clean Mo(110), gain peak (mostly the C-H stretch of CH3 bonded to Al and Mo) in the infrared difference spectrum (after less before, reacting groups only, field normal to the surface, 20 cm-1 line width) of the step AlHMe2 → AlMe2* + H*, 1.1 nm² cell by r²SCAN+rVV10 (remark: not checked against measurements; the product may have lower forms) -> infrared intensity gained (per cell, as that of one line of the same height) 2.5 km/mol
α-cristobalite SiO2(101) with 4.9 single silanols per nm², gain peak (mostly the C-H stretch of CH bonded to two O) in the infrared difference spectrum (after less before, reacting groups only, field normal to the surface, 20 cm-1 line width) of the step O-Ru(C5H5)* + HCOOH → O-Ru(O2CH)* + CpH (earlier: RuCp2 binds at O-H and loses Cp as CpH), 1.6 nm² cell by r²SCAN+rVV10 (remark: not checked against measurements; the product may have lower forms) -> infrared intensity gained (per cell, as that of one line of the same height) 7.1 km/mol
Si(100)-(2×1):H with one H bonded to each Si of every dimer, gain peak (mostly the antisymmetric deformation of CH3 bonded to C) in the infrared difference spectrum (after less before, reacting groups only, field normal to the surface, 20 cm-1 line width) of the step Si-H* + Si(nPr)Cl3 → Si-Si(nPr)Cl2* + HCl, 1.2 nm² cell by r²SCAN+rVV10 (remark: not checked against measurements; the product may have lower forms) -> infrared intensity gained (per cell, as that of one line of the same height) 5.2 km/mol
Si0.5Ge0.5(100), dimers OH-terminated on Si and H-terminated on Ge, alternating sides along the row, gain peak (mostly the Ge-H stretch of GeH bonded to Ge and two Si) in the infrared difference spectrum (after less before, reacting groups only, field normal to the surface, 20 cm-1 line width) of the step O-H* + SiMe3(NMe2) → O-SiMe3* + HNMe2, 1.2 nm² cell by r²SCAN+rVV10 (remark: not checked against measurements; one random arrangement of the alloy; the product may have lower forms) -> infrared intensity gained (per cell, as that of one line of the same height) 39 km/mol
clean Al(111), gain peak (mostly the rock of CH3 bonded to N; the highest in wavenumber of 3 such) in the infrared difference spectrum (after less before, reacting groups only, field normal to the surface, 20 cm-1 line width) of the step Hf(NMe2)4 → Hf(NMe2)3* + NMe2*, 1.1 nm² cell by r²SCAN+rVV10 (remark: not checked against measurements; the product may have lower forms) -> infrared intensity gained (per cell, as that of one line of the same height) 10 km/mol
β-Si3N4(0001) with 6.0 NH2 and 6.0 NH per nm², gain peak (mostly the twist of NH2 bonded to two Si) in the infrared difference spectrum (after less before, reacting groups only, field normal to the surface, 20 cm-1 line width) of the step N-H* + MoF6 → N-MoF5* + HF, 1.5 nm² cell by r²SCAN+rVV10 (remark: not checked against measurements; other bonds also changed, which the equation doesn't show; the product may have lower forms) -> infrared intensity gained (per cell, as that of one line of the same height) 45 km/mol
otherwise H-passivated (110) surface of Ge, gain peak (mostly the Ge-H stretch of GeH bonded to three Ge) in the infrared difference spectrum (after less before, reacting groups only, field normal to the surface, 20 cm-1 line width) of the step SiH4(g) → SiH3* + H* (at two bonded surface atoms (bare Ge and bare Ge)), 1.4 nm² cell by r²SCAN+rVV10 (remark: not checked against measurements; the product may have lower forms) -> infrared intensity gained (per cell, as that of one line of the same height) 23 km/mol